First-principles data

zinc-blende MgSe [F-43m]
functional: the relaxation of a second structure type (r2SCAN)
ΔE_g (DFT, original phase → rock salt): -0.86 eV
volume difference of the rock-salt polymorph relative to the original structure: -22.1 %

B3 AlAs
functional: the relaxation of a second structure type (r2SCAN)
ΔE_g (DFT, original phase → rock salt): -1.81 eV
volume difference of the rock-salt polymorph relative to the original structure: -20.6 %